First-principles data

[PET-OMAD-S+D3(BJ) (machine-learned potential)] InAl3Sb4 (R3m), (11-20) surface, 6.6 Å film: E_surf = 0.8 J/m2